Computed values

crystal & symmetry & system & method & remark & result \\
\hline
Hf(NEt2)4 adsorbed on bare Cu2O(111) & - & adsorbed without dissociation, 0.81/nm² & RPBE-D3//r2SCAN+rVV10 & not checked against measurements & adsorbate binding energy E$_{b}$ (more negative = stronger binding) -3.55 eV \\
free-standing (100) slab of tetragonal (P42/nmc) HfO$_{2}$ with 8 cation layers & - & H$_{2}$O adsorbed on both surfaces at 3 per 37 Å² each, indexed to lattice parameters 3.6, 3.6 and 5.2 Å & one-shot HSE06 on r2SCAN+rVV10 orbitals and geometries & the same calculation in r2SCAN+rVV10 missed its lab check; it may have no barrier to the lower form; rough, as the bare film leaves this phase; only metastable & ΔE$_{ads}$ per H$_{2}$O vs. the bare slab (exothermic if negative) -1.043 eV \\
Ag at the coincidence-lattice interface between Cu(111) and Si-terminated 3C-SiC(111) & - & one solute atom per 0.72 nm², with SiC strained -1.4% and -1.4% to fit a 13:9 surface-cell match at 13.9° rotation & RPBE & the same calculation in r2SCAN missed its lab check; an idealized interface, with no sites tried inside the SiC; the conductor would break within itself first; includes a transfer of charge that parted faces wouldn't have & Rice-Wang ΔW$_{sep}$ per solute, solute retained on the cleaved SiC surface (< 0 embrittling) -0.62 eV \\
Co-doped polar orthorhombic HfO$_{2}$ (Pca2₁) with Co on 3.12% of cation sites and charge-compensating vacancies on 1.56% of O sites & - & unstressed, disorder represented by a single Hf$_{31}$CoO$_{63}$ quasirandom cell & hybrid DFT (HSE06) & not checked against measurements & calculated band gap (counting any defect levels) 4.50 eV \\
orthorhombic Ca$_{2}$Ni$_{3}$Ge$_{2}$ & Pmma, No. 51 & structure optimized with r2SCAN, axes chosen so that a > c > b & HSE06 + Boltzmann transport with a constant mean free path & the same calculation in r2SCAN missed its lab check; so anisotropic that a polycrystal's value can lie far from the mean & weak-field ordinary Hall coefficient at 295 K with the magnetic field along the a axis -6.08 ×10⁻¹⁰ m³/C; ordinary Hall coefficient for B ∥ b and ω$_{cτ}$ ≪ 1 at 295 K (R$_{H}$ < 0 for electrons) 4.99 ×10⁻¹⁰ m³/C; ordinary weak-field Hall coefficient at 295 K with the field along the c axis (negative for electron-like carriers) 2.87 ×10⁻¹⁰ m³/C; direction-averaged ordinary low-field Hall coefficient R$_{H}$ at 295 K (negative for electrons) 0.591 ×10⁻¹⁰ m³/C \\
C_Se–V_Se complex with both defects in the same Se plane of free-standing monolayer 2H-WSe$_{2}$ & - & - & r2SCAN+rVV10 & a lower bound, as the guest's own compounds aren't counted; not checked against measurements & neutral formation energy, W-rich, with C from graphite 4.41 eV; neutral formation energy, Se-rich, with C from graphite 6.03 eV \\
gas-phase reaction VO(OiPr)3 + NH3 → VO(NH2)(OiPr)2 + iPrOH & - & - & transition-state theory on PBE0-D3(BJ) & not checked against measurements; the barrier from the reactants' complex may be much higher & log10(k′/s⁻¹), with k′ the pseudo-first-order rate constant at 100 Pa co-reactant and 200 °C -5.8; log10(k′/s⁻¹), with k′ the pseudo-first-order rate constant at 100 Pa co-reactant and 300 °C -4.3; log10(k′/s⁻¹), with k′ the pseudo-first-order rate constant at 100 Pa co-reactant and 400 °C -3.2 \\
diamond cubic silicon & - & substitutional Na (NaSi) & DFT (r2SCAN) & - & d$_{NN}$(Na–Si) at q = 0 2.68 Å; Na dopant offset from the lattice site at q = 0 1.07 Å \\
(2×1) oxygen-covered Mo(110) surface (½ ML in threefold sites) & - & reaction RuO4 → RuO3* + O*, 1.12 nm² surface unit cell & RPBE//r2SCAN+rVV10 & r2SCAN+rVV10 missed its lab check on barriers; a higher saddle may lie on the way; other bonds change too & transition-state energy relative to the separated reactants -4.12 eV \\
a-In$_{2}$O$_{3}$ & - & O atom (bonded to 4 In; 3.88 Å from the defect) (the higher in shift of 2 such) at interstitial H (charge -1; as a hydroxyl; nearest metals In at 2.6 Å, In at 2.7 Å, In at 2.8 Å, In at 2.9 Å and In at 3.0 Å) & DFT (r2SCAN) & not checked against measurements; a learned potential made the glass; metals trap two of the electrons, and in HSE06 such forms are almost never as stable as charge +1; includes a lasting rearrangement of the glass; without the cell's charged background, about 0.2 eV higher per unit of positive charge; with the core hole its sign may differ & initial-state chemical shift of the O 1s binding energy from its mean in the defect-free film 0.21 eV; initial-state ΔBE(O 1s) vs. the same atom without the defect 0.43 eV \\
gas-phase reaction [In(OEt)]2 → 2 In(OEt) & - & - & ωB97M-V//PBE0-D3(BJ) & not checked against measurements & Δ$_{diss}$H(298 K) 157.8 kJ/mol; ΔG$_{rxn}$ at 298 K and 1 bar 104 kJ/mol; ΔG$_{rxn}$ at 500 K and 1 bar 66 kJ/mol; ΔG$_{rxn}$ at 700 K and 1 bar 29 kJ/mol \\
gas-phase reaction TiF4(thf) → TiF4 + THF & - & thf: tetrahydrofuran & CCSD(T)//PBE0-D3(BJ) & not checked against measurements & BDE_298 78.9 kJ/mol \\
alpha-Al2O3 & R-3c & vacancy of O, net spin 0 μB at charge 0 and 1 μB at charge -1 & HISS & one charge is never the lowest (negative U); from an extrapolated curve; such values missed their lab check & energy released on relaxing charge state -1 from the equilibrium geometry of charge state 0 to its own 1.73 eV; Huang–Rhys factor for lattice relaxation after the charge-state change 0 → -1, evaluated in charge state -1 39 \\
amorphous InGaZnO_x (In/Ga/Zn molar ratio 3/1/1) & - & Zn atom (bonded to 5 O at 1.91 to 2.25 Å), quenched structure 4, no defects & r2SCAN with semicore states & such values missed their lab check; a learned potential made the glass; the sign means little, as η is near 1 & ⁶⁷Zn quadrupole coupling constant (C_Q) 17.6 MHz \\
an isolated pair of neutral As and Re atoms & - & lowest electronic state found & scalar-relativistic r2SCAN & - & energy gap between the two lowest electronic configurations found at 1.5 Å 0.43 eV; energy gap between the two lowest electronic configurations found at 1.6 Å 0.61 eV; energy gap between the two lowest electronic configurations found at 1.8 Å 0.71 eV; energy gap between the two lowest electronic configurations found at 2 Å 0.35 eV; energy gap between the two lowest electronic configurations found at 2.2 Å 0.05 eV \\
amorphous InGaZnO_x (In/Ga/Zn molar ratio 5/1/6) & - & nearest metal to an H on metal at interstitial H (charge -1) & HSE06 on r2SCAN geometries & such values missed their lab check, which had only other elements; a learned potential made the glass; some sites include a lasting rearrangement of the glass; most sites probably have a lower form & mean abs(C_Q) of ¹¹⁵In over 6 sites where the atom is In 209 MHz; min. absolute ¹¹⁵In QCC (C_Q, 6 In sites) 172 MHz; largest ¹¹⁵In NMR quadrupolar coupling magnitude C_Q among 6 sites where the atom in question is indium 261 MHz; ¹¹⁵In C_Q magnitude std. dev. (1σ, 6 In sites) 37 MHz \\
dissociation of adsorbed Ir(CH$_{2}$CHCCH$_{2}$) into Ir* and CH$_{2}$CHCCH$_{2}$* on Ir(211) & - & - & r2SCAN+rVV10//rev-vdW-DF2 & this method puts whole depositions too far uphill & ΔE of reaction with adsorbates at infinite separation 0.06 eV \\
asymmetric 43.1° grain boundary (3 -15 5)/(13 -9 3) (Σ37) in CsCl-type RuAl & - & - & RPBE & not checked against measurements & E$_{GB}$ 1.55 J/m² \\
the gas-phase reaction MoO2I2 + SiH4 → MoO2HI + SiH3I & - & - & ωB97M(2)//PBE0-D3(BJ) & not checked against measurements & ΔH‡ (298 K), one step, relative to separated reactants 118.4 kJ/mol \\
substrate-free Hf$_{0.5}$Zr$_{0.5}$O$_{2}$ film with a thickness of 3 cation layers, cut parallel to the (111) plane of the polar Pca21 crystal & - & bare faces, alternately stacked Hf and Zr planes, polar direction parallel to c & r2SCAN+rVV10 & the same calculation in HSE06 missed its lab check; the k-mesh can miss a band edge & E$_{vac}$ − E$_{VBM}$(bulk) at the positive polar surface 6.93 eV; ionisation energy from the bulk band edge (polarisation's negative face) 7.81 eV \\
the gas-phase dissociation HfCl(NH2)3⁻ → Hf(NH2)3 + Cl⁻ & - & - & ωB97M-V//ωB97X-D3(BJ) & not checked against measurements; the ion is at best metastable; a dipole-bound anion wouldn't show in this basis & 0 K dissociation energy 1.60 eV \\
free-standing (0001) film of 6 cation layers cut from hexagonal (P-3m1) La2O3 & - & pristine surface, indexed using lattice parameters 3.9, 3.9 and 6.1 Å & r2SCAN+rVV10 & not checked against measurements; the k-mesh can miss a band edge & ionisation potential averaged over the two faces 5.72 eV; χ (mean of both faces) 1.33 eV; calculated band gap (counting any surface states) 4.39 eV \\
polar Pca2₁ phase of HfO$_{2}$ with 6.25 cat.% Al and 6.25 cat.% V & - & mechanically free, single Hf$_{28}$Al$_{2}$V$_{2}$O$_{64}$ SQS, monodomain, long axis as 1, polarization as 3, sign of P taken from the fluorite reference & hybrid DFT (HSE06) & not checked against measurements; the polar phase is strongly distorted & elastic stiffness coefficient c11 (Voigt notation) 154 GPa; elastic stiffness coefficient c22 (Voigt notation) 360 GPa; elastic stiffness coefficient c33 (Voigt notation) 341 GPa; elastic stiffness coefficient c23 (Voigt notation) 115 GPa; elastic stiffness coefficient c13 (Voigt notation) 17 GPa; elastic stiffness coefficient c12 (Voigt notation) 83 GPa \\
the reaction cyclo[CCCHCHCHCH]* → cyclo[CCCCHCHCH]* + H* on Si-terminated tetragonal WSi2(112) & - & - & optB88-vdW//rev-vdW-DF2 & the same calculation in rev-vdW-DF2 missed its lab check; a much lower path may exist & reaction barrier measured from the adsorbed reactant 1.49 eV \\